Calculated properties

[PBEsol] (100) RbMnSe2 surface [No. 119], 5.9 Å thick film (remark: doubtful): work function φ = 3.6 eV
[PBEsol] (11-20) YNi4Ga2Al surface [No. 166], 10.0 Å thick film: work function φ = 4.4 eV
[PBEsol+D3(BJ)] (100) AgCu2Al surface [No. 59], 8.6 Å thick film: work function φ = 4.8 eV
[HSE06] (100) MoNi2Si2 surface [No. 127], 6.7 Å thick film: work function φ = 5.2 eV
[LDA] (10-10) LiInSe2 surface [No. 166], 9.0 Å thick film: work function φ = 5.5 eV
[r2SCAN] (001) LiRuO3 surface [No. 62], 7.5 Å thick film: work function φ = 5.8 eV
[PBEsol] (100) Ti2PtSi2 surface [No. 127], 12.4 Å thick film: work function φ = 4.0 eV
[r2SCAN] Ti3In3Al2, (10-10) film, about 13 Å thick (on the ordered crystal's own axes), with Sn for the outermost Al: work function φ = 4.1 eV